* amorphous Ga-Zn mixed oxide with a molar Ga-to-Zn ratio of 1:1, Zn atom (bonded to 4 O; 3.74 Å from the defect) at an O vacancy with one H 4.0 Å away (charge -1; as H on metal; the missing O was bonded to 2 Ga and 2 Zn; the metals nearest to the vacant site are Ga at 1.3 Å, Zn at 1.8 Å, Zn at 2.1 Å, Zn at 3.2 Å and Zn at 3.4 Å): HSE06 on r2SCAN geometries (remark: such values missed their lab check; a learned potential made the glass; metals trap two of the electrons) quadrupole coupling C_Q of ⁶⁷Zn 16.4 MHz
* bare C54-TiSi2(001), F atom (bonded to C; F-C 1.34 Å; one of 2 alike) of intact adsorbed hexafluoroacetylacetone (enol), coverage 0.64 per nm²: r2SCAN ΔSCF on r2SCAN+rVV10 geometries (remark: not checked against measurements; the thin slab distorts; the surface is metastable, as it has a lower form) core-level F 1s binding-energy shift (relative to F bonded to C in gaseous Hhfac, a mean over 3 such atoms, after adding the adsorbate-free surface's work function) -1.97 eV, initial-state part of the F 1s shift (relative to F bonded to C in gaseous Hhfac, a mean over 3 such atoms, after adding the adsorbate-free surface's work function) -0.02 eV, final-state (screening) part of the F 1s shift (relative to F bonded to C in gaseous Hhfac, a mean over 3 such atoms, after adding the adsorbate-free surface's work function) -1.95 eV
* thermal ALD of CuAl2 on Al/Cu-terminated θ-CuAl2(101) from Cu(acac)2, then Al(CH3)3, then H2, doses: 10 Pa for 2 s then 100 Pa for 10 s then 100 Pa for 10 s, with 5 s purges, acac: acetylacetonate: a mean-field microkinetic model on rev-vdW-DF2 (worse than guessing on published processes) (remark: this model missed its lab check; growth from the precursor alone may be false; the precursor already loosens a ligand as it lands; the model has no sink for the precursor's carbon, so any that stays limits growth; saturation is unsure, as dense layers rebuild the surface; self-limited growth, off the film's composition, with solid C favoured) net Al growth per cycle (300 °C) 0.13 atoms/nm², net Cu growth per cycle (300 °C) 0.29 atoms/nm²
* amorphous In-Ga mixed oxide with a molar In-to-Ga ratio of 1:5, Ga atom (bonded to 5 O; 3.46 Å from the defect) at interstitial H (charge -1; as H on metal; nearest metals Ga at 1.5 Å, Ga at 2.7 Å, Ga at 2.8 Å, Ga at 2.9 Å and Ga at 3.1 Å): HSE06 on r2SCAN geometries (remark: such values missed their lab check; a learned potential made the glass; usually not the lowest form at this charge) quadrupole coupling C_Q of ⁷¹Ga -19.0 MHz
* diamond-cubic germanium (space group Fd-3m), Co at a substitutional site (CoGe), at the measured lattice, charge -1, spin 1, about C3v symmetry, nucleus: Ge with 1 Co at 2.39 Å and 3 Ge at 2.44 to 2.46 Å, 2.39 Å from the atom with the most spin: r2SCAN on HSE06 geometries (remark: sensitive to the k-mesh; rough, as it's sensitive to the k-mesh; the isotropic part lacks core polarization) isotropic ⁷³Ge hyperfine coupling a 5.45 MHz, axial ⁷³Ge hyperfine coupling b (A∥ = a + 2b) 2.97 MHz
* vanadium aluminum carbide (space group P6$_3$/mmc), Be interstitial defect (Be$_{i}$): DFT-r2SCAN magnetic moment of Be 0 μB, relaxation volume 6.4 Å³, shortest Be-Al distance 2.10 Å, shortest Be-V distance 2.65 Å
* the reaction IrCp(CO)2* + O* → Ir(CO)2* + cyclo[CH(O)CHCHCHCH]* on Ir(100): harmonic transition-state theory on RPBE//rev-vdW-DF2 (remark: a much lower path may exist) log10 of the backward rate constant in s⁻¹ (300 °C, per site at unit coverages) 0.7
* GaAl7N8 (space group Cm), Re on Al's site, an ordered alloy, on the 4b site with 4 N neighbours at a mean 1.89 Å: DFT-r2SCAN Bader charge of the Re atom (defect charge -2) 0.42 e
* molybdenum monocarbide (space group P-6m2), migration of the Be interstitial: DFT-r2SCAN Bader charge of Be (at the transition state) 1.45 e, magnetic moment of Be (at the transition state) 0 μB, relaxation volume (at the transition state) 8.3 Å³, shortest Be-C distance (at the transition state) 1.77 Å, shortest Be-Mo distance (at the transition state) 2.16 Å
* niobium disilicide (space group P6$_2$22), freestanding 1.32-nm-thick (0001)-oriented thin film, 6 atomic layers, 300 K, current along [11-20]: PBEsol on rescaled r2SCAN geometries (remark: not checked against measurements) ballistic conductance per width (Fermi level shifted by -0.2 eV) 8.15 G₀/nm, ballistic conductance per width (Fermi level shifted by -0.1 eV) 8.52 G₀/nm, ballistic conductance per width (Fermi level shifted by +0.1 eV) 7.73 G₀/nm, ballistic conductance per width (Fermi level shifted by +0.2 eV) 8.03 G₀/nm
* reaction LaCl$_2$(NiPr$_2$)(g) → LaCl$_2$(g) + NiPr$_2$(g): B2GP-PLYP-D3(BJ)//ωB97X-D3(BJ) (remark: not checked against measurements) bond dissociation energy at 0 K 3.88 eV
* amorphous Si3N4 with 4.3 F and 4.3 NH per nm², etch step (*N)2(*NH)SiF + CHF3(g) → (*N)2SiF2 + *NH(CHF2) (CHF3 breaking the Si-N back bond (to *NH)), at the Si that starts bonded to F at 1.59, N at 1.69, N at 1.80 and N at 1.84 Å, whose 1.69 Å bond breaks, 1.16 nm² cell: HSE06-D3(BJ)//r2SCAN+rVV10 (remark: not checked against measurements; one patch of a glass that a learned potential made; one site of one small amorphous model; the surface is metastable, as it has a lower form) adsorption energy before reaction (negative if bound) -0.30 eV
* thermal ALD of MoSi$_2$ on the Si-terminated MoSi$_2$(10-11) surface of the hexagonal phase, with MoOCl$_4$, Si$_2$Cl$_6$ and H$_2$ as first, second and third reactants, doses: 10 Pa for 2 s then 100 Pa for 10 s then 100 Pa for 10 s, with 5 s purges: a mean-field microkinetic model on RPBE//rev-vdW-DF2 (worse than guessing on published processes) (remark: this model missed its lab check; some by-products' volatility is assumed; saturation is unsure, as dense layers rebuild the surface; no growth of MoSi2, with solid MoCl2 favoured; that may be false, as this functional puts deposition too far uphill) net Mo growth per cycle (100 °C) -0.040 atoms/nm², net Si growth per cycle (100 °C) -0.080 atoms/nm²
* transition state in the aqueous cleavage of the Ge-Si bond of Ge(OH)-Si at a corner of a ten-atom cage cut from silicon and capped with H, as on a (111) face, with Si elsewhere (a cluster model of SiGe) by HF2⁻, 3 further explicit waters, etchant at 1 mol/L, direct path with no adduct; at this point: Ge-F forms, Ge-Si breaks and 2 H transfers: B3LYP-D4/C-PCM Ge-Si distance (bond to the leaving group) 4.085 Å, magnitude of the imaginary frequency 506 cm-1, Ge-F distance (forming bond) 1.818 Å, angle between the forming bond and the bond to the leaving group 142 degrees
* amorphous SiO$_2$ capped with amorphous HfO$_2$, Si atom (bonded to 4 O at 1.61 to 1.66 Å; bonded to the added O; 0.9 Å into the amorphous SiO2 from the interface) at interstitial O (charge -2; 0.3 Å into the amorphous SiO2 from the interface) in a stack: HSE06 ΔSCF (remark: atoms' shifts narrowly missed their lab check; one small model of the interface; includes a wider rearrangement of the stack; atoms move off their sites; the frozen core made Si's shifts 12% too large in test molecules) core-level Si 2p binding-energy shift (relative to the mean line inside the amorphous SiO2 without the defect) -0.40 eV
* monoclinic hafnium oxide (space group P2$_1$/c), O interstitial paired with a H interstitial defect (O$_{i}$–H$_{i}$), net spin 0 μB at charge +1 and 1 μB at charge 0, in a metastable form at charge 0: DFT-HSE06 (remark: a lower electronic state was found; one charge is never the lowest (negative U); the host also self-traps holes; from an extrapolated curve; such barriers missed their lab check, and real ones can be far lower) Marcus capture barrier (hole capture at charge 0) 0.05 eV